Compound  Symmetry  Case  Theory  Remark  Surface energy [J/m²]
Pt4Sn  No. 74  (001) facet, 14.7 Å thin film  DFT (PBEsol)  -  1.8
InLa8Mg2  No. 12  (110) facet, 10.4 Å thin film  HSE06 hybrid DFT  doubtful: it includes the strain energy of another functional's geometry  0.9
Al3Ru6TaTi2  No. 164  (10-10) facet, 11.1 Å thin film  DFT (PBEsol)  -  2.9
GeNi2Sr  No. 166  (10-10) facet, 9.4 Å thin film  HISS  doubtful: it includes the strain energy of another functional's geometry  1.4
Al4Co2NiRh  No. 166  (10-10) facet, 4.7 Å thin film  PET-OMat-S (machine-learned potential)  -  2.1
SiTa  No. 198  (001) facet, 5.0 Å thin film  BEEF-vdW  -  2.3
AuHfIn  No. 139  (110) facet, 9.5 Å thin film  r2SCAN+SOC  doubtful: it includes the strain energy of another functional's geometry  1.2
GaY3Zn2  No. 123  (110) facet, 7.5 Å thin film  PET-OMAD-S (machine-learned potential)  -  1.1
Se3YZr  No. 11  (010) facet, 5.7 Å thin film  r2SCAN meta-GGA  -  0.8
CaPd2In7  I4/mmm  (100) surface, 4.6 Å film  HSE12  doubtful: it includes the strain energy of another functional's geometry  0.8
BiOsSe  No. 14  (010) facet, 6.4 Å thin film  SevenNet-l3i5 (machine-learned potential)  -  0.7
Cu3RuY4  No. 123  (110) facet, 4.8 Å thin film  DFT-LDA  doubtful: it includes the strain energy of another functional's geometry  1.4
AgHfZr  No. 129  (100) facet, 7.7 Å thin film  r2SCAN+rVV10+SOC  doubtful: it includes the strain energy of another functional's geometry  2.0
ScAlN2  P4/nmm  (101) surface, 11.5 Å film  SCAN+rVV10  doubtful: it includes the strain energy of another functional's geometry  3.1
Bi2GeSe5Sn  No. 8  (010) facet, 11.6 Å thin film  HISS+SOC  doubtful: it includes the strain energy of another functional's geometry  0.1
Ga4HfV2  No. 139  (101) facet, 4.0 Å thin film  r2SCAN+D3(BJ)-ATM+SOC  doubtful: it includes the strain energy of another functional's geometry  1.8
ordered ZnSe0.2Te0.8  No. 119  (100) facet, 4.2 Å thin film  DFT-LDA  doubtful: it includes the strain energy of another functional's geometry  0.4
N5Nb2Zr3  No. 12  (100) facet, 13.8 Å thin film  r2SCAN+SOC  -  2.5
Cs2I6Th  No. 164  (0001) facet, 20.5 Å thin film  HSE06 hybrid DFT  -  0.0
BiMg5  No. 155  (10-10) facet, 9.6 Å thin film  HSE03  doubtful: it includes the strain energy of another functional's geometry  0.6
Al2Cu3Pt2  No. 160  (11-20) facet, 5.5 Å thin film  r2SCAN meta-GGA  -  1.6
BaMgGe  P213  (110) surface, 15.3 Å film  mBEEF  doubtful: it includes the strain energy of another functional's geometry  0.6
MoGeO2  R-3m  (11-20) surface, 5.6 Å film  PET-MAD-S 1.6 (machine-learned potential)  -  1.0
CaCo2PSi  No. 107  (100) facet, 7.6 Å thin film  r2SCAN+rVV10  -  2.0